{"compound": "amorphous SiO2 surface with 1.4 free OH/nm²", "system": "etch step (*O)SiF3 + HF(g) → *OH + SiF4(g) (HF breaking the last Si-O back bond, with a neighbouring group of the surface as the proton's relay; once the site has reacted with 2 HF), Si center with bond distances of 1.56, 1.57 and 1.58 Å to F and 1.59 Å to O before reaction, 1.59 Å bond cleaved, 1.45 nm² simulation cell", "method": "HSE06-D3(BJ)//r2SCAN+rVV10", "remark": "r2SCAN+rVV10 missed its lab check on barriers; a lower path may exist; one patch of a glass that a learned potential made; one site of one small amorphous model; the surface is metastable, as it has a lower form", "activation barrier (from the adsorbed state) [eV]": 2.02, "transition-state energy (relative to the separated reactants) [eV]": 1.60, "reverse barrier (from the adsorbed products) [eV]": 1.81}
{"compound": "amorphous form of InGaZnO4", "system": "O atom (neighbours Ga at 1.88 Å (which has 4 O), Zn at 1.96 Å (4 O), In at 2.11 Å (5 O), In at 2.19 Å (5 O); 3.05 Å from the defect) at an O vacancy holding one H (charge +1; as H on metal; the missing O was bonded to 1 In, 1 Ga and 1 Zn; nearest metals Zn at 1.9 Å, Ga at 2.0 Å, In at 2.2 Å, Ga at 2.6 Å and Ga at 2.9 Å)", "method": "LAK on r2SCAN geometries", "remark": "such values missed their lab check; a learned potential made the glass", "quadrupole coupling C_Q of ¹⁷O [MHz]": -1.95, "field-gradient asymmetry η": 0.43}